First-principles data

Formula, Symmetry, System, Theory, Remark, Result
amorphous oxide of Ga and Zn in the atomic ratio 1:1, -, "O atom (bonded to 2 Ga and 1 Zn; 2.82 Å from the defect) at interstitial H (charge +1; as a hydroxyl; nearest metals Ga at 2.4 Å, Zn at 2.6 Å, Zn at 2.9 Å, Ga at 3.2 Å and Zn at 3.2 Å)", HSE06 on r²SCAN geometries, such values missed their lab check; a learned potential made the glass; includes a lasting rearrangement of the glass, quadrupole coupling C_Q of ¹⁷O 5.73 MHz
[Co(C3H4N2)(OH)(H2O)4]²⁺(aq), -, "octahedral, singlet, ligand bound by 1 ring N, protonated at ring N; ligand, in any protonation state: imidazole", B3LYP-D4/C-PCM with no outer waters, -, bond length from Co to the ligand's ring N 1.898 Å; bond length from Co to hydroxide 1.836 Å; shortest bond length from Co to water 1.932 Å; longest bond length from Co to water 1.989 Å
Si dangling bond bonded to two O atoms and one Si atom near the interface between SiO2 and Si(111), -, "1.4 Å into the amorphous SiO2 from interface 1, total charge 0, reaction: Si-H + H2O → Si-OH + H2", r²SCAN + transition-state theory with a kT/h prefactor, one path at one site in one model; not checked against measurements, log10 of the zero-point-corrected forward rate per second (at 125 °C) -5.2; log10 of the zero-point-corrected forward rate per second (at 400 °C) 2.4; log10 of the zero-point-corrected reverse rate per second (at 125 °C) -14.2; log10 of the zero-point-corrected reverse rate per second (at 400 °C) -2.9
Si diffusing along the Rh(111)/TiN(111) CSL interface (N termination), -, "matched at 16:13 surface cells, rotated by 13.9°, TiN strained by -0.4% and -0.4%", r²SCAN, this method missed its lab check; an idealized interface, migration barrier of the pair of substitutional Si and a vacancy on Rh sites (along [-101]) 1.40 eV; migration barrier of the pair of substitutional Si and a vacancy on Rh sites (along [1-21]) 1.40 eV
otherwise H-passivated (110) surface of Ge, -, "band of the bend of GeH bonded to three Ge (4 modes per cell) beside the reacting site before the step BH3(g) → BH2* + H* (at two bonded surface atoms (bare Ge and bare Ge)), 1.4 nm² cell", r²SCAN+rVV10, -, harmonic wavenumber of the band's lowest mode 565 cm-1; harmonic wavenumber of the band's highest mode 581 cm-1
HfO2 (amorphous) on MoS2 (monolayer), -, O atom (bonded to 2 Hf at 1.97 to 1.98 Å with an angle of 102°; 0.0 Å from the defect's centre; 1.2 Å into the amorphous HfO2 from the interface) at an O dangling bond (backed by two Hf) (charge -1; 1.2 Å into the amorphous HfO2 from the interface) in a stack, HSE06 ΔSCF on HSE06+D3(BJ) geometries, atoms' shifts narrowly missed their lab check; one small model of the interface, core-level O 1s binding-energy shift (relative to the same atom without the defect) -2.68 eV
hexagonal La2O3, "P-3m1, No. 164", "(Hf(La)–Sr(La)) defect complex, in its lowest form at each charge", HSE06, "the supercell may bias an open shell's anisotropy; unreliable, as a carrier is only weakly bound; not checked against measurements", "slope of the formation energy with tensile biaxial strain in the (001) plane (charge -1, Fermi level at the valence band top) 43 meV/%; slope of the formation energy with tensile strain under uniaxial stress along [100] (charge -1, Fermi level at the valence band top, minimum over orientations) 6 meV/%; slope of the formation energy with tensile strain under uniaxial stress along [100] (charge -1, Fermi level at the valence band top, maximum over orientations) 9 meV/%"
amorphous InGaZnO4 (cooled at 270 K/ps), -, "O atom (bonded to 1 Ga and 2 Zn; to 1 Ga and 3 Zn without the defect; 2.72 Å from the defect) at an O vacancy with one H 3.6 Å away (charge -1; as H on metal; the missing O was bonded to 2 In and 1 Ga; the metals nearest to the vacant site are Zn at 1.5 Å, In at 1.9 Å, Zn at 2.1 Å, Zn at 2.6 Å and Ga at 3.0 Å)", LAK on r²SCAN geometries, "such values missed their lab check; a learned potential made the glass; metals trap two of the electrons, and in HSE06 such forms are almost never as stable as charge +1; includes a lasting rearrangement of the glass", quadrupole coupling C_Q of ¹⁷O 5.01 MHz
CH3CH2CH2CH3 adsorbed on Co/Si-terminated CoSi2(110), -, -, r²SCAN+rVV10//rev-vdW-DF2, the same calculation in rev-vdW-DF2 missed its lab check on binding energies, harmonic free energy of adsorption at 10 Pa (200 °C) 0.62 eV; harmonic free energy of adsorption at 10 Pa (300 °C) 0.85 eV; harmonic free energy of adsorption at 10 Pa (400 °C) 1.07 eV
Pd cluster with 3 atoms on Rh(111), -, "lowest form found, unreacted with the surface", r²SCAN+rVV10, this method missed its lab check; the slab's magnetism may be an artefact; this method wrongly makes the bulk metal magnetic, energy per atom relative to the bulk metal 0.46 eV
FeF3(01-12) surface at its five-coordinated site, -, "reaction Fe* + 3 F* + 3 SiCl4(g) → Fe vacancy + FeCl3(g) + 3 SiFCl3(g) at a top Fe atom (originally bonded to 5 F), 1.33 nm² cell", rev-vdW-DF2//r²SCAN+rVV10, r2SCAN+rVV10 missed its lab check on which materials etch, overall reaction energy per atom removed 1.39 eV
alpha-Al2O3, "R-3c, No. 167", "Fe(i), net spin 2 μB at charge +2 and 3 μB at charge +1, in a metastable form at charge +2", HISS, "a lower electronic state was found; such barriers missed their lab check, and real ones can be far lower", classical capture barrier from the configuration-coordinate curves (electron capture at charge +2) 1.46 eV; Marcus capture barrier (electron capture at charge +2) 1.51 eV; Marcus capture barrier (hole capture at charge +1) 1.60 eV
"bare tetragonal SrTiO3(001), SrO-ended", -, "ordered monolayer of the phosphonic acid C4H11O3P (R-PO(OH)2 → RPO3H* + H*, R = butyl, H* on a surface anion), 2.2 molecules per nm², 2 per cell", rev-vdW-DF2, "not checked against measurements; protons moved, so the layer isn't quite the equation's product; includes a rearrangement of the surface", "reaction energy per molecule (from the uncoated surface and the gas, negative if favourable) -3.66 eV; reaction energy per area (from the uncoated surface and the gas, negative if favourable) -8.1 eV/nm²"
cubic Y2O3, Ia-3, "La migration by the vacancy mechanism, path: the lowest for long-range travel, on Y's site, paired with a vacancy of Y, charge -3", HSE06, a rival form or path lies close; not checked against measurements, migration volume (positive if pressure raises the barrier) -0.3 Å³; slope of the migration barrier with tensile biaxial strain in the (001) plane (minimum over orientations) -138 meV/%; slope of the migration barrier with tensile biaxial strain in the (001) plane (maximum over orientations) 138 meV/%; slope of the migration barrier with tensile strain under uniaxial stress along [110] (minimum over orientations) -142 meV/%; slope of the migration barrier with tensile strain under uniaxial stress along [110] (maximum over orientations) 88 meV/%
unsupported 8-cation-layer Hf0.5Zr0.5O2 (210) slab cleaved from the antipolar Pbca phase, -, "indexed on a 10.0 × 5.2 × 5.1 Å cell, Hf and Zr in alternate planes, with 3 H2O taken up on each face per 73 Å² cell", r²SCAN+rVV10, the same calculation in HSE06 missed its lab check; sensitive to the arrangement of H; the k-mesh can miss a band edge, "ionisation energy (from the bulk band edge, face with the higher vacuum level) 6.71 eV; ionisation energy (from the bulk band edge, face with the lower vacuum level) 6.63 eV"
ordered Ga0.75Al0.25P, "P-43m, No. 215", "Re(Al), an ordered alloy, with the pure elements as reservoirs", HSE06, a hybrid suits this metal reservoir poorly; not checked against measurements, formation energy with Fermi level in mid gap 3.00 eV; most stable charge with Fermi level in mid gap 0.00 e; formation energy with Fermi level at valence band top (charge +2) 2.42 eV; formation energy with Fermi level at valence band top (charge +1) 2.47 eV; formation energy with Fermi level at valence band top (charge 0) 3.00 eV; formation energy with Fermi level at valence band top (charge -1) 4.89 eV
Ta substituting for Al at the Σ3 (111)[1-10] symmetric tilt grain boundary in RuAl with the CsCl structure, -, "substituting on the most open Al site, one solute atom per 0.62 nm²", r²SCAN, not checked against measurements, segregation energy from a substitutional site in bulk RuAl (negative if bound) 0.72 eV
pristine Mo(110), -, "band of the antisymmetric Mo-C stretch of C bonded to three Mo, O and W (the highest in wavenumber of 3 such; one mode per cell) at the reacting site after the step W(CO)6 → W(CO)5* + CO*, 1.1 nm² cell", r²SCAN+rVV10, such values missed their lab check in r2SCAN+rVV10; the product may have lower forms, harmonic wavenumber 468 cm-1
zinc blende GaP, "F-43m, No. 216", "(O(P)–Si(Ga)) defect complex, charge -1, spin 1/2, about C1 symmetry, nucleus: P with 4 Ga at 2.35 to 2.57 Å, 2.57 Å from the atom with the most spin", PBEsol on HSE06 geometries, this charge is never the stable one, net spin on the atom (in its Voronoi cell) 0.035 electrons
reaction AlCpI2* → AlCpI* + I* on Al/Co-terminated CoAl(110), -, -, r²SCAN+rVV10//rev-vdW-DF2, "the same calculation in rev-vdW-DF2 missed its lab check; a bond is so stretched that an adsorbate may be little more than its pieces; an adsorbate's ring lies on the surface, and has nearly left its metal; close to its periodic image, so may depend on the cell's size; the slab's lower magnetic state isn't used", activation barrier from the adsorbed reactant 0.57 eV
α-quartz SiO2, -, "(Zr(Si)–Li(i)) defect complex, net spin 1 μB at charge 0 and 0 μB at charge -1", HISS, "a lower electronic state was found; one vibration describes it poorly; such barriers missed their lab check, and real ones can be far lower", classical capture barrier from the configuration-coordinate curves (electron capture at charge 0) 0.66 eV; Marcus capture barrier (electron capture at charge 0) 0.20 eV; Marcus capture barrier (hole capture at charge -1) 1.23 eV
amorphous oxide of Ga and Zn in the atomic ratio 5:1, -, "Ga atom (bonded to 5 O at 1.86 to 2.06 Å), defect-free, quenched sample 7", HSE06 on r²SCAN geometries, such values missed their lab check; a learned potential made the glass, quadrupole coupling C_Q of ⁷¹Ga -10.4 MHz
Si–O bond cleavage by aqueous HF2⁻ in the low-k organosilicate cluster model Si(CH3)(OH)2-OSiH3, -, "no further explicit waters, etchant at 1 mol/L, associative path", r²SCAN-D4/SMD//B3LYP-D4, "this method missed its lab check; with so few waters the separated reactants lie too high, so the etchant seems too reactive", "Gibbs energy of the reactant complex relative to the separated reactants (25 °C) -12.8 kJ/mol; Gibbs energy of the first transition state relative to the separated reactants (Si-F forms, 25 °C) 36.4 kJ/mol; Gibbs energy of the intermediate relative to the separated reactants (adduct, 25 °C) 24.3 kJ/mol; Gibbs energy of the second transition state relative to the separated reactants (Si-O breaks, 25 °C) 32.4 kJ/mol; Gibbs energy of the product complex relative to the separated reactants (25 °C) -9.7 kJ/mol"
amorphous Si3N4 with surface densities of 4.3 F per nm² and 4.3 NH per nm², -, "surface N atom (bonded to H and 2 Si, and to B of the adsorbate; 0.8 Å below the adsorbate-free surface's top heavy atom) beside intact adsorbed BCl3, coverage 0.86 per nm²", r²SCAN+rVV10, "one small patch, and a learned potential made the glass; the surface is metastable, as it has a lower form", bond length N-H 1.02 Å; shortest bond length N-Si 1.83 Å; longest bond length N-Si 1.84 Å; bond length N-B (to the adsorbate) 1.58 Å
dissociation of adsorbed Si3H8 into adsorbed SiH3SiH2 and SiH3 on the Si-terminated (112) surface of tetragonal MoSi2 carrying 4.0 N(CH3)2 per nm², -, 1.24 nm² cell, harmonic transition-state theory on rev-vdW-DF2, "this method missed its lab check on clean surfaces' barriers; an adsorbed state may be short-lived; only an estimate, as no saddle converged", "log10 of the backward rate constant in s⁻¹ (300 °C, per site at unit coverages) -4.0"
WO3 in non-crystalline form, -, "reaction W-O + H2S → W-SH + H-O of one molecule with one W-O bond, at one 2.02 Å bond picked as typical, with the attacked W bonded to 5 O, and the leaving O to 2 W at an angle of 170° to the bond, with the molecule beside it, before it reacts", r²SCAN+rVV10, "a learned potential made the glass; other bonds change too; its cells are open ones, with large voids", distance from the attacked W to the leaving O 2.12 Å; distance from the attacked W to the molecule's S 2.92 Å; distance from the molecule's S to the transferred H 1.35 Å; distance from the leaving O to the transferred H 3.32 Å
cubic diamond (C), -, "(Ge(C)–C(i)) defect complex, charge -1, Cs symmetry, local vibrational mode: the highest of 5 found about its light atoms, mainly a stretch of C-C", PBEsol at r²SCAN's lattice, "the defect has a further local mode, which wasn't calculated", harmonic wavenumber 1822 cm-1
CH3OH(ads) → CH3O(ads) + H(ads) on Ir(111) at a CH2CHCH2 precoverage of 2.9 nm⁻², -, 1.03 nm² cell, optB88-vdW//rev-vdW-DF2, not checked against measurements, reaction energy (each species adsorbed separately) -0.01 eV
TaB2, "P6/mmm, No. 191", "carbon diffusing interstitially, at the highest saddle for diffusion in three dimensions, C next to 3 B", r²SCAN, "the real crystal is probably full of vacancies, unlike this ideal one", shortest C-B distance 1.55 Å; distance of C from the nearest ideal B site 1.43 Å; length of C's hop 0.81 Å
gas-phase ligand exchange between AlH(CH3)2 and SiH(CH3)3 to form AlH2(CH3) and Si(CH3)4, -, -, transition-state theory with Eckart tunneling on CCSD(T)//ωB97X-D3(BJ), not checked against measurements, "log10 of the rate constant in cm³ molecule⁻¹ s⁻¹ (100 °C, high-pressure limit) -28.8; log10 of the rate constant in cm³ molecule⁻¹ s⁻¹ (200 °C, high-pressure limit) -25.9; log10 of the rate constant in cm³ molecule⁻¹ s⁻¹ (300 °C, high-pressure limit) -24.0; log10 of the rate constant in cm³ molecule⁻¹ s⁻¹ (400 °C, high-pressure limit) -22.6"
Bi_1 on clean NiAl(110), -, unreacted with the surface, RPBE, the same calculation in r2SCAN+rVV10 missed its lab check, binding energy against the free atom (positive if bound) 2.71 eV
NbAl3, "I4/mmm, No. 139", "D022 structure, in shear on (010) along [100], other stresses relaxed", r²SCAN, -, volume change (at 21% shear strain) 4.6 %; volume change (at 24.5% shear strain) 6.0 %; volume change (at 26.3% shear strain) 6.7 %; volume change (at 28% shear strain) 7.5 %; volume change (at 29.8% shear strain) 8.3 %; volume change (at 31.5% shear strain) 9.1 %